compound  method  remark  bond dissociation energy at 0 K [eV]
the gas-phase dissociation AsOBr2 → AsBr2 + O  B2GP-PLYP-D3(BJ)//ωB97X-D3(BJ)  not checked against measurements  3.22